First-principles data

cubic intermetallic Ti2MnOs (#225), cobalt-for-manganese substitution (Co_Mn), 1 out of 8; PET-OMat-S (machine-learned potential); substitution energy: -0.53 eV
rhombohedral Li2HfMoO6 (lithium hafnium molybdenum oxide) (#146), vanadium-for-molybdenum substitution, 1 out of 4; DFT-PBE; net μ_spin per cell: 0.999 Bohr magnetons; highest spin moment of any atom: 0.185 Bohr magnetons
hexagonal-diamond Ge (#194), (10-10) face, slab thickness 17.3 Å, H-passivated; DFT-PBE; computed lowest direct band-gap energy E_dir: 0.389 eV
orthorhombic WRuO4 (tungsten ruthenium oxide) (#65); PET-OMAD-S (machine-learned potential) (remark: without LO-TO splitting); maximum zone-center phonon frequency (no LO-TO splitting): 755 1/cm
wolframite WNiO4, (001) face, 9.9 Å thick film; LAK; ionization potential: 7.90 eV
hexagonal W2MoN3 (tungsten molybdenum nitride) (#187), neutral tungsten vacancy (V_W), 24-atom simulation cell, +2% equibiaxial strain parallel to (0001); DFT (LDA); density of electronic states g(E) within roughly 0.4 eV on either side of the Fermi level: 0.461 states/eV per atom
monoclinic ScAl5N6 (scandium aluminum nitride) (#12), carbon-for-nitrogen substitution (C_N) (site 2 of 2), 1 out of 18; rSCAN (remark: doubtful: the moment doesn't fit the electron count, so bands are partly filled on this k-mesh); net μ_spin per cell: 0.870 Bohr magnetons; highest spin moment of any atom: 0.231 Bohr magnetons
RuPtO4 (Cmmm); MACE-MPA-0 (machine-learned potential); lowest zone-center optical phonon frequency (negative if imaginary): 94.76 1/cm
intermetallic NaBi, (110)-oriented film, around 12 Å thick, {100} surface in the parent cubic setting, substitutional Ag on the outermost Na sites; PBE+rVV10L; computed electronic band gap: 0.00 eV
VPtS4 (P-3m1), Sb substituting for Pt, 1 in 4; rev-vdW-DF2; density of electronic states g(E) within roughly 0.4 eV on either side of the Fermi level: 0.553 states/eV per atom; spin polarization near the Fermi level: 57.39 %; net μ_spin per cell: 4.928 Bohr magnetons; highest spin moment of any atom: 1.245 Bohr magnetons
hexagonal intermetallic LiAg (#194), (10-10) face, 10.2 Å thick film; DFT-PBEsol; WF: 3.43 eV
hexagonal NbMoN2 (niobium molybdenum nitride) (#187), neutral antisite molybdenum on the niobium sublattice (Mo_Nb), 36 atoms per supercell; DFT-PBE; density of electronic states g(E) within roughly 0.4 eV on either side of the Fermi level: 0.486 states/eV per atom
rhombohedral Ti2Hf3CN4 (#160); MACE-MPA-0 (machine-learned potential); second-order elastic constant C44: 169.1 GPa; ν_VRH: 0.248
hexagonal RhGe (rhodium germanide) (#186), (11-20) face, 7.4 Å thick film; DFT (LDA) (remark: doubtful: it includes the strain energy of another functional's geometry); surface energy per unit area: 0.98 J/m²
beta-NiAs2, (010) face, 11.5 Å thick film; DFT-PBE; density of electronic states g(E) within roughly 0.2 eV on either side of the Fermi level: 0.523 states/eV per atom
TaNbC2 (P4/mmm), neutral Ta-on-Nb antisite, 32-atom cell; DFT-PBEsol; mean outward displacement of first-shell atoms from the defect site: -0.013 angstrom; maximum displacement of a host atom from its unrelaxed position: 0.013 angstrom
NaAlGe (P4/nmm), (100) surface, 6.2 Å film; PET-OMAD-S (machine-learned potential); surface energy per unit area: 0.66 J/m²
alpha-NaFeO2-type HfSrN2, (11-20) face, 4.9 Å thick film; DFT (LDA); ionization potential: 2.92 eV
monoclinic RuNiSi2 (ruthenium nickel silicide) (#4); DFT-PBEsol; cell volume per atom: 12.0 Å^3/atom
trigonal Na2PdC2 (sodium palladium carbide) (#164), strontium-for-sodium substitution (Sr_Na), biaxially strained by -1.2% in the ordered crystal's own (0001) plane, 1 out of 12; DFT-PBEsol; lattice parameter along the a axis: 4.405 angstrom; cell parameter along the c axis: 5.222 angstrom; average of the 3 shortest interatomic distances from the doping site: 2.667 angstrom; relative variation of the volume per atom: -0.046 %
face-centered cubic Pd, (110) face, 16.4 Å thick film; DFT-PBEsol; surface energy per unit area: 2.10 J/m² [experiment: Pd (fcc, Fm-3m): mean surface energy = 2.1 J/m²]
FeCoNi (P2/m), (001) surface, 6.1 Å film; DFT-PBE; surface energy per unit area: 2.03 J/m²
3C-GaP, (110) face, 3.8 Å thick film; DFT (r2SCAN); ionization potential: 5.83 eV [experiment: ionisation energy = 5.98 eV (single crystal, (110) face, 1x1 surface)]
orthorhombic CrB (chromium boride) (#63), (001) face, 5.8 Å thick film; DFT (r2SCAN); net magnetization: 0.38 μB/atom